First-principles data

| Compound | Space group | Case | Functional | Remark | Principal component of A(¹⁷O) with the smallest absolute value [MHz] | ¹⁷O A-tensor eigenvalue of intermediate magnitude [MHz] | ¹⁷O HFC principal value A_ii (greatest in magnitude) [MHz] | Core correction A_1c to the ¹⁷O Fermi-contact hyperfine coupling [MHz] |
|---|---|---|---|---|---|---|---|---|
| alpha-quartz SiO2 | #154 | As-F pair (As_Si–F_O), charge -1, spin 1/2, about C1 symmetry, nucleus: O with 2 Si at 1.60 to 1.61 Å, 3.45 Å from the atom with the most spin | DFT-HSE06 | this charge is never the stable one | -8.11 | -8.15 | -10.9 | 0.41 |
| monoclinic HfO2 | - | Al-H pair (Al_Hf–H_i), charge +1, spin 1/2, about C1 symmetry, nucleus: O with 3 Hf at 2.05 to 2.15 Å, 2.61 Å from the atom with the most spin | DFT-HSE06 | a lower, rearranged state exists | 1.12 | 1.47 | -40.8 | 11.8 |
| sapphire (Al2O3) | - | F-vacancy pair (F_O–V_O), charge 0, spin 1/2, about C1 symmetry, nucleus: O with 4 Al at 1.85 to 2.01 Å, 3.06 Å from the atom with the most spin | DFT-HSE06 | - | -33.1 | -33.2 | -48.7 | 3.60 |